{"formula": "bare Ru(10-10)", "case": "reaction Hf(NMe2)4 → C8H23HfN4* + H* (by C-H scission; Hf(NMe2)4 = tetrakis(dimethylamido)hafnium) at a full inhibitor layer of (dimethylamino)trimethylsilane (bound by SiMe3(NMe2) → SiC5H14N* + ½ H2; 2.2 per nm²), less one molecule per cell,, 0.92 nm² cell, gas at 10 Pa", "xc": "transition-state theory on optB88-vdW//r²SCAN+rVV10", "remark": "not checked against measurements; its electronic state is in doubt; r2SCAN+rVV10's magnetism here may be an artefact; with estimated vibrations", "base-10 logarithm of the reverse rate coefficient in s⁻¹ at 250 °C": 4.7, "log10 of the reactive uptake coefficient at 250 °C": -2.1}
{"formula": "clean TiSi2(001) with the C54 structure", "case": "reaction [C2H5O]* + MoCl5 → Cl* + [C2H5O]MoCl4 at a full inhibitor layer of ethanol (bound by EtOH → C2H5O* + H*; 5.1 per nm²), 1.57 nm² cell, gas at 10 Pa", "xc": "transition-state theory on rev-vdW-DF2//r²SCAN+rVV10", "remark": "not checked against measurements; an unconfirmed saddle; the slab has a lower form; with estimated vibrations", "base-10 logarithm of the reverse rate coefficient in s⁻¹ at 400 °C": 5.9, "log10 of the reactive uptake coefficient at 400 °C": -4.0}
{"formula": "clean W(110) surface", "case": "reaction C3H9Si* → CH3* + C2H6Si* at a full inhibitor layer of chlorotrimethylsilane (bound by SiMe3Cl → SiC3H9* + Cl*; 2.0 per nm²), 1.48 nm² cell", "xc": "transition-state theory on r²SCAN+rVV10", "remark": "this method missed its lab check on layers' densities and losses; the products may lie far above their lowest places; with estimated vibrations", "base-10 logarithm of the reverse rate coefficient in s⁻¹ at 250 °C": 11.0}
{"formula": "NH-terminated TiN(111) (a full NH monolayer on the sites of the next N layer)", "case": "reaction N-H* + MoOCl4 → N-MoOCl3* + HCl, 0.93 nm² cell, gas at 10 Pa", "xc": "transition-state theory on r²SCAN+rVV10", "remark": "this method missed its lab check on sticking probabilities; its electronic state is in doubt; the path was followed in a higher electronic state; the saddle may be that of another motion", "base-10 logarithm of the reverse rate coefficient in s⁻¹ at 250 °C": 5.5, "log10 of the reactive uptake coefficient at 250 °C": 0.0}
{"formula": "F-terminated amorphous HfO2 (6.7 F nm⁻²)", "case": "reaction MoO2Cl2 → MoO2Cl* + Cl* (with one of the surface's O pulled off it and onto the Mo in the product's settled form), 1.19 nm² cell, gas at 10 Pa", "xc": "transition-state theory on HSE06-D3(BJ)//r²SCAN+rVV10", "remark": "r2SCAN+rVV10 missed its lab check on sticking probabilities; one patch of a glass that a learned potential made; the slab has a lower form", "base-10 logarithm of the reverse rate coefficient in s⁻¹ at 250 °C": 2.1}
{"formula": "Mo native oxide, modeled as a-MoO3 with 4.1 OH/nm²", "case": "reaction RuCp2 → C10H9Ru* + H* (by C-H scission, and then H2O leaves to the gas, taking the surface's OH with it; RuCp2 = bis(cyclopentadienyl)ruthenium), 1.46 nm² cell, gas at 10 Pa", "xc": "transition-state theory on r²SCAN+rVV10", "remark": "this method missed its lab check on sticking probabilities; a lower path may exist; a spin crossing wasn't calculated; a structure isn't fully relaxed; from a constrained structure, not a true saddle; its electronic state is in doubt; one patch of a glass that a learned potential made; the path was followed in a higher electronic state; with estimated vibrations", "base-10 logarithm of the reverse rate coefficient in s⁻¹ at 250 °C": -1.7, "log10 of the reactive uptake coefficient at 250 °C": -8.5}
{"formula": "clean Cu(111) surface", "case": "reaction Ta(NtBu)(NMe2)3 → C10H26N4Ta* + H* (by C-H scission; Ta(NtBu)(NMe2)3 = (tert-butylimido)tris(dimethylamido)tantalum) at a full inhibitor layer of butanethiol (bound by BuSH → C4H9S* + ½ H2; 6.1 per nm²), less one molecule per cell,, 1.48 nm² cell, gas at 10 Pa", "xc": "transition-state theory on rev-vdW-DF2//r²SCAN+rVV10", "remark": "not checked against measurements; a product has no bond to the surface, and might desorb; a surface atom is drawn up, over an unknown barrier; an unconfirmed saddle; its electronic state is in doubt; with estimated vibrations", "base-10 logarithm of the reverse rate coefficient in s⁻¹ at 250 °C": 2.1}
{"formula": "bare amorphous Al2O3", "case": "reaction Ru(PhEt)(Et-chd) → Ru(PhEt)* + Et-chd (Ru(PhEt)(Et-chd) = (1-ethyl-1,4-cyclohexadiene)(ethylbenzene)ruthenium), 1.11 nm² cell, gas at 10 Pa", "xc": "transition-state theory on ωB97M-V//r²SCAN+rVV10", "remark": "r2SCAN+rVV10 missed its lab check on sticking probabilities; a higher saddle may lie on the way; a lower path may exist; crowded by its periodic images; one patch of a glass that a learned potential made; the saddle may be that of another motion", "base-10 logarithm of the reverse rate coefficient in s⁻¹ at 250 °C": 4.8, "log10 of the reactive uptake coefficient at 250 °C": -2.5}
{"formula": "clean Mo(110) surface", "case": "reaction MoF6 → MoF4* + F* + F* at a full inhibitor layer of acetylacetone (enol) (bound by Hacac → C5H7O2* + ½ H2; 3.3 per nm²), 1.54 nm² cell, gas at 10 Pa", "xc": "transition-state theory on r²SCAN+rVV10", "remark": "not checked against measurements; each molecule is taken to wait as the bound ion; the inhibitors move aside, over an unknown barrier; with estimated vibrations", "base-10 logarithm of the reverse rate coefficient in s⁻¹ at 400 °C": 9.5}
{"formula": "hydroxylated monoclinic ZrO2 (-111) surface with a bridging OH density of 4.5 nm⁻²", "case": "reaction O-H* + HfCp2Cl2 → O-Hf(C5H5)Cl2* + CpH (HfCp2Cl2 = dichlorobis(cyclopentadienyl)hafnium), 1.33 nm² cell, gas at 10 Pa", "xc": "transition-state theory on HSE06-D3(BJ)//r²SCAN+rVV10", "remark": "r2SCAN+rVV10 missed its lab check on sticking probabilities; a higher saddle may lie on the way; a lower path may exist; other bonds change too", "base-10 logarithm of the reverse rate coefficient in s⁻¹ at 250 °C": 9.3}
{"formula": "clean Ir(111) surface", "case": "reaction MoF6 → MoF5* + F*, 1.02 nm² cell, gas at 10 Pa", "xc": "transition-state theory on r²SCAN+rVV10", "remark": "this method missed its lab check on sticking probabilities; a higher saddle may lie on the way; the product is barely a minimum; the saddle may be that of another motion", "base-10 logarithm of the reverse rate coefficient in s⁻¹ at 250 °C": 12.2}
{"formula": "non-crystalline SiO2 with 4.1 surface OH groups per square nanometer", "case": "reaction O-H* + Mn(iPr-amd)2 → O-Mn(iPr-amd)* + HiPr-amd (Mn(iPr-amd)2 = bis(N,N'-diisopropylacetamidinato)manganese) at a full inhibitor layer of (dimethylamino)trimethylsilane (bound by SiMe3(NMe2) + H* → SiC3H9* + C2H7N; 2.8 per nm²), less one molecule per cell,, 1.45 nm² cell, gas at 10 Pa", "xc": "transition-state theory on optB88-vdW//r²SCAN+rVV10", "remark": "not checked against measurements; one patch of a glass that a learned potential made; the slab has a lower form; with estimated vibrations", "base-10 logarithm of the reverse rate coefficient in s⁻¹ at 250 °C": 4.6, "decadic logarithm of the rate constant for release of the gaseous product from the surface in s⁻¹ at 250 °C": 11.3, "log10 of the reactive uptake coefficient at 250 °C": -3.7}
{"formula": "Ge(100) (2×1) reconstructed surface with every dimer atom capped by one H", "case": "reaction Ge-H* + MoF6 → Ge-F* + MoHF5, 1.28 nm² cell, gas at 10 Pa", "xc": "transition-state theory on rev-vdW-DF2//r²SCAN+rVV10", "remark": "this method missed its lab check on sticking probabilities; a higher saddle may lie on the way; the path was followed in a higher electronic state", "base-10 logarithm of the reverse rate coefficient in s⁻¹ at 250 °C": 11.4, "log10 of the reactive uptake coefficient at 250 °C": -8.5}